First-principles data

At the LDA (VWN) level, Ni2CuAuSn8 [I4/mmm] (remark: doubtful: it includes the strain energy of another functional's geometry) shows a formation energy referenced to the P4/mmm phases of NiCuSn4 and NiAuSn4 of 3.793 meV/atom.